First-principles data

WTiSiGe3 [#5] by PET-MAD-S 1.6 (machine-learned potential) → softest optical mode frequency at q = 0 (negative if unstable) 108.2 cm^-1